the surface reaction HCOOH_ads → CHOH_ads + O_ads on single-crystal Ru(0001) was studied in r2SCAN+rVV10//rev-vdW-DF2 (remark: not checked against measurements), where its ΔE_rxn (species adsorbed separately) equals -0.76 eV.
the surface reaction CH3NHC_ads → CH3NC_ads + H_ads on single-crystal Mo(110) was studied in RPBE//rev-vdW-DF2 (remark: not checked against measurements), where its ΔE_rxn (species adsorbed separately) equals -0.54 eV.
The reaction Mo(PhEt)2 → Mo(PhEt)* + PhEt (Mo(PhEt)2 = bis(ethylbenzene)molybdenum) at a full inhibitor layer of acetylacetone (enol) (bound by Hacac + NH2* → C5H7O2* + NH3; 3.4 per nm²), less one molecule per cell, on amorphous Si3N4 film surface with NH2 and NH site densities of 4.3 and 4.3 nm⁻², respectively (1.16 nm² cell) was studied in rev-vdW-DF2//r2SCAN+rVV10 (remark: not checked against measurements; its edge-sharing tetrahedra may be unusually reactive; one patch of a glass that a learned potential made; the slab has a lower form), where its reaction energy between isolated reactants and isolated products equals 2.28 eV.
Within HSE06-D3(BJ)//r2SCAN+rVV10, the reaction Cl* + H* → HCl(g) (recombinative desorption) at the two atoms of one dimer (Ge-Cl and Sn-H) on otherwise clean Ge(001)-2×1 (2.56 nm² cell) (remark: not checked against measurements) is found to have a reaction energy to the separated products of 1.53 eV, a ΔEr to the adsorbed product state, prior to desorption of 1.21 eV and a desorption energy of the gas-phase product of 0.32 eV.
the reaction Ti(N(CH3)2)3* → Ti(N(CH3)2)2* + N(CH3)2* on Si-terminated C54-TiSi2(111) was studied in rev-vdW-DF2 (remark: this method puts whole depositions too far uphill), where its ΔE_rxn (species adsorbed separately) equals -0.34 eV.
the reaction Al(N(CH3)2)* → Al* + N(CH3)2* on Al-terminated RuAl(100) was studied in optB88-vdW//rev-vdW-DF2 (remark: this method puts whole depositions too far uphill), where its ΔE_rxn (species adsorbed separately) equals 0.41 eV.
The reaction O-H* + BCl3 → O-BCl2* + HCl on amorphous SiO2 with 4.1 OH per 100 Å² of surface (1.45 nm² cell) was studied in HSE06-D3(BJ)//r2SCAN+rVV10 (remark: not checked against measurements; one patch of a glass that a learned potential made; the slab has a lower form), where its ΔE_rxn (separated reactants → adsorbed products) equals -0.83 eV, its reaction energy between isolated reactants and isolated products equals -0.47 eV and its E_des of the gaseous product equals 0.36 eV.
Within r2SCAN+rVV10, the reaction O-H* + ZrCp(NMe2)3 → O-Zr(C5H5)(NMe2)2* + HNMe2 (ZrCp(NMe2)3 = (cyclopentadienyl)tris(dimethylamido)zirconium) on amorphous HfO2 with 6.7 OH per 100 Å² of surface (1.19 nm² cell) (remark: not checked against measurements; one patch of a glass that a learned potential made) is found to have a ΔE_rxn (separated reactants → adsorbed products) of -1.60 eV, a reaction energy between isolated reactants and isolated products of -1.15 eV, a ΔE, separated reactants → separated products, annealed surface of -1.26 eV and an E_des of the gaseous product of 0.45 eV.